DFT results

Within SevenNet-l3i5 (machine-learned potential), AlGaAsP in I2₁2₁2₁, No. 24 is found to have a S-wave velocity of the polycrystalline material of 3.032 km s⁻¹ and a Debye temperature from elastic constants of 358.9 K.
Co₄Fe₄VMn₃Si₄ in P4̄3m, No. 215 was studied in PET-OMat-S (machine-learned potential), where its S-wave velocity of the polycrystalline material equals 3.696 km s⁻¹ and its Debye temperature from elastic constants equals 550.9 K.